Task: estimate the band alignment in G0W0 (on r²SCAN's bands) result for the (110) face of silver tetraiodobismuthate (AgBiI₄) in Imma (atoms: as cut, against: InP).
Answer: G0W0 conduction band offset relative to InP 0.21 eV, hole barrier height Φ_h from InP (G0W0) 0.56 eV and lower of the electron and hole barriers from InP (G0W0) 0.21 eV